compound & system & functional & remark & result \\
\hline
CH adsorbed on the Si-terminated Mo₅Si₃(110) surface & - & r2SCAN+rVV10//rev-vdW-DF2 & the same calculation in rev-vdW-DF2 missed its lab check & formation energy w.r.t. CH₄(g) + H₂(g) 1.03 eV \\
substitutional N at the O site in a-InGaZnO with In:Ga:Zn = 1:1:4 & for E_F at the conduction band minimum and ½N₂ and ½O₂ reservoirs, at the oxygen site formerly bound to zinc at 1.97 and 1.97 Å and indium at 2.08 and 2.48 Å & HSE06 (relaxed in HSE06) & a learned potential made the glass; not checked against measurements, and a related check on crystals missed; one site in one model & formation energy in charge state +1 5.30 eV; formation energy in charge state 0 4.75 eV; formation energy in charge state -1 3.87 eV \\
substitutional N at the O site in a-InGaZnO with In:Ga:Zn = 3:2:1 & replacing O that had bonds to Ga (1.87 Å), Zn (2.04 and 2.09 Å) and In (2.10 Å), n-type limit (E_F at CBM), ½N₂ and ½O₂ reservoirs & r2SCAN & a learned potential made the glass; not checked against measurements, and a related check on crystals missed; a single hole may be bound too weakly; one site in one model & formation energy in charge state 0 4.95 eV \\
cyclo[CH(SiI)CHCHCHCH] on Si-terminated tetragonal WSi₂(112) & - & RPBE//rev-vdW-DF2 & the same calculation in rev-vdW-DF2 missed its lab check & formation energy referenced to gas-phase HI, SiH₄, CH₄ and H₂ 5.41 eV \\